Computed values

formula & space group & case & functional & remark & spin-up minus spin-down p occupation in the atom's PAW sphere [electrons] \\
\hline
alpha-alumina & - & $\mathrm{Be_{Al}}$ defect, charge +1, spin 1, about C1 symmetry, nucleus: O with 3 Al at 1.89 to 1.98 Å, with the most spin, mean of 2 alike & hybrid DFT (HSE06) & - & 0.637 \\
BN & F-43m & Mg on B's site, charge +1, spin 1, about C3v symmetry, nucleus: N with 4 B at 1.55 to 1.57 Å, 2.37 Å from the atom with the most spin, mean of 6 alike & hybrid DFT (HSE06) & probably depends on the cell's size & 0.048 \\
wurtzite aluminum nitride & P6$_3$mc & $\mathrm{Ga_{Al}}$-$\mathrm{O_{N}}$, charge 0, spin 1/2, about Cs symmetry, nucleus: O with 3 Al at 1.81 to 1.83 Å, part of the defect, 2.51 Å from the atom with the most spin & hybrid DFT (HSE06) & this charge is never the stable one & 0.086 \\
hafnium oxide & Pca2$_1$ & $\mathrm{N_{O}}$-$\mathrm{H_{i}}$, charge -1, spin 1/2, on the O site with 3 Hf at a mean 2.10 Å, about C1 symmetry, nucleus: O with 3 Hf at 2.02 to 2.18 Å, 3.59 Å from the atom with the most spin & hybrid DFT (HSE06) & this charge is never the stable one; the electron may be partly the host's own & 0.019 \\
HZO & Pc & $\mathrm{Sc_{Hf}}$-$\mathrm{Sc_{Hf}}$, polar orthorhombic phase, Hf and Zr in alternate (001) planes, charge -1, spin 1/2, about C1 symmetry, nucleus: O with 2 Sc at 2.15 to 2.25 Å and 1 Zr at 2.25 Å, with the most spin & hybrid DFT (HSE06) & this charge is never the stable one & 0.673 \\
monoclinic zirconia & - & $\mathrm{Ta_{Zr}}$-$\mathrm{Y_{Zr}}$, charge -1, spin 1/2, about C1 symmetry, nucleus: O with 1 Ta at 2.03 Å and 2 Zr at 2.09 to 2.15 Å, 2.03 Å from the atom with the most spin & hybrid DFT (HSE06) & - & -0.001 \\
wurtzite gallium nitride & - & $\mathrm{Al_{Ga}}$-$\mathrm{Be_{Ga}}$, charge 0, spin 1/2, about Cs symmetry, nucleus: Be with 3 N at 1.71 Å, part of the defect, 2.68 Å from the atom with the most spin & hybrid DFT (HSE06) & - & -0.002 \\